Simulation summary

According to DFT-r2SCAN, interstitial B at the (211) twin boundary in θ-CuAl2 (one solute atom per 0.74 nm²) (remark: not checked against measurements) has an E_seg at the most stable site, relative to a bulk CuAl2 interstitial site (negative = bound) of -0.62 eV.
According to RPBE, interstitial H at the coincidence interface of Al-terminated θ-CuAl2(001) with TiN(001) (one solute atom per 0.72 nm², matched at 1:4 surface cells, rotated by 0°, TiN strained by 0.3% and 0.3%) (remark: not checked against measurements; an idealized interface, with no sites tried inside the TiN) has an E_seg at the most stable site, relative to a bulk CuAl2 interstitial site (negative = bound) of -0.38 eV.
At the RPBE level, interstitial H at the metastable form of the coincidence interface of Al-terminated θ-CuAl2(001) with Ta-terminated WC-type TaN(0001) (one solute atom per 1.08 nm², matched at 3:15 surface cells, rotated by 15°, TaN strained by 0.1% and -3.7%) (remark: not checked against measurements; an idealized interface, with no sites tried inside the TaN; the clean interface may be only metastable) shows an E_seg at the most stable site, relative to a bulk CuAl2 interstitial site (negative = bound) of -0.37 eV.